First-principles data

Crystal, Case, Functional, Remark, Result
dissociation of adsorbed SiH3OC(CH3)(CHC(CH3)(O)) into adsorbed SiH2OC(CH3)(CHC(CH3)(O)) and an adsorbed H atom on the (111) surface of Ni, -, harmonic transition-state theory on optB88-vdW//rev-vdW-DF2, the same calculation in rev-vdW-DF2 missed its lab check on barriers; it probably has a faster way to split; no saddle was found on the path; further bonds break past the saddle, "log10 of the reverse rate coefficient in s⁻¹ per surface site at 300 °C, for unit coverages of the reacting species -3.1; log₁₀ of the surface reaction probability per collision from the gas phase at 300 °C 0.0"
the reaction CH3N* → CH3* + N* on Al-terminated γ-TiAl(110), -, harmonic transition-state theory on r2SCAN+rVV10//rev-vdW-DF2, the same calculation in rev-vdW-DF2 missed its lab check on barriers; a lower minimum than the products' lies just after the saddle; the slab's lower magnetic state isn't used, "log10 of the reverse rate coefficient in s⁻¹ per surface site at 300 °C, for unit coverages of the reacting species -3.5"
the reaction ScI3* + AlCl2* → AlCl2I* + ScI2* on Al/Sc-terminated Al3Sc(111), -, harmonic transition-state theory on RPBE//rev-vdW-DF2, "the barrier may be too low, as DFT didn't follow the whole path", "log10 of the reverse rate coefficient in s⁻¹ per surface site at 300 °C, for unit coverages of the reacting species 13.1"
elementary step MoO2Cl2* + SiI3* → MoO2Cl* + SiClI3* on Si-terminated tetragonal MoSi2(112), -, harmonic transition-state theory on RPBE//rev-vdW-DF2, "the surface itself rearranges; an adsorbate has partly split; close to its periodic image, so may depend on the cell's size; only an estimate, as no saddle converged", "log10 of the reverse rate coefficient in s⁻¹ per surface site at 300 °C, for unit coverages of the reacting species -8.5"
the reaction [CH3][N]1[SiH]2[N]([CH3])[C]12[CH3]* → cyclo[C(CH3)N(CH3)SiHN(CH3)]* on Ir(111), -, harmonic transition-state theory on optB88-vdW//rev-vdW-DF2, the same calculation in rev-vdW-DF2 missed its lab check on barriers; it probably has a faster way to split; further bonds break past the saddle, log10 of the reverse rate coefficient in s⁻¹ at 300 °C 5.1; log₁₀ of the surface reaction probability per collision from the gas phase at 300 °C 0.0
surface reaction C2(ad) → 2 C(ad) on the TaSi2(10-12) slab terminated by Si atoms, -, harmonic transition-state theory on RPBE//rev-vdW-DF2, the surface itself rearranges; the saddle has no imaginary mode on a rigid slab, "log10 of the reverse rate coefficient in s⁻¹ per surface site at 300 °C, for unit coverages of the reacting species 6.8"
reaction of adsorbed Al(CH3)2 with adsorbed MoO2F2 to form adsorbed Al(CH3)2F and MoO2F on Mo(110), -, harmonic transition-state theory on r2SCAN+rVV10//rev-vdW-DF2, "the same calculation in rev-vdW-DF2 missed its lab check on barriers; a pose with a barely broken bond is lower; only an estimate, as no saddle converged", "log10 of the reverse rate coefficient in s⁻¹ per surface site at 300 °C, for unit coverages of the reacting species 3.0"
the reaction CN* → C* + N* on Si-terminated CoSi2(111) precovered with 16.1 Si per nm², 1.12 nm² cell, harmonic transition-state theory on optB88-vdW//rev-vdW-DF2, "the same calculation in rev-vdW-DF2 missed its lab check on clean surfaces' barriers; the surface itself rearranges; the saddle has no imaginary mode on a rigid slab; the products may have a lower form, or attract", "log10 of the reverse rate coefficient in s⁻¹ per surface site at 300 °C, for unit coverages of the reacting species 7.7"
Al(CH3CH(CH2)CH3)2* + RuCl4* → Al(CH3CH(CH2)CH3)2Cl* + RuCl3* on the Al-terminated RuAl(100) surface, -, harmonic transition-state theory on r2SCAN+rVV10//rev-vdW-DF2, "the same calculation in rev-vdW-DF2 missed its lab check on barriers; a bond is so stretched that an adsorbate may be little more than its pieces; the barrier may be too low, as DFT didn't follow the whole path", "log10 of the reverse rate coefficient in s⁻¹ per surface site at 300 °C, for unit coverages of the reacting species 3.7"
reaction Al(CH3CH(CH2)CH3)2(iPr-amd)* → Al(CH3CH(CH2)CH3)(iPr-amd)* + CH3CH(CH2)CH3* on Al/Co-terminated CoAl(110), "iPr-amd: N,N'-diisopropylacetamidinate", harmonic transition-state theory on RPBE//rev-vdW-DF2, further bonds break past the saddle, "log10 of the reverse rate coefficient in s⁻¹ per surface site at 300 °C, for unit coverages of the reacting species -4.4; log₁₀ of the surface reaction probability per collision from the gas phase at 300 °C -26.0"
SiClF3* → SiClF2* + F* step on the Si-terminated PtSi(011) slab (axes b < a < c), -, harmonic transition-state theory on RPBE//rev-vdW-DF2, -, "log10 of the reverse rate coefficient in s⁻¹ per surface site at 300 °C, for unit coverages of the reacting species -6.2; log₁₀ of the surface reaction probability per collision from the gas phase at 300 °C -14.4"
dissociation of SiH4* into SiH3* and H* on the Si-terminated C54 TiSi2(111) surface precovered with 17.6 Ti atoms/nm², slab cell with a surface area of 1.36 nm², harmonic transition-state theory on optB88-vdW//rev-vdW-DF2, the same calculation in rev-vdW-DF2 missed its lab check on clean surfaces' barriers; the program warned about an electronic state; an adsorbed state may be short-lived; the saddle is mainly another motion than the bond's breaking, "log10 of the reverse rate coefficient in s⁻¹ per surface site at 300 °C, for unit coverages of the reacting species -8.0"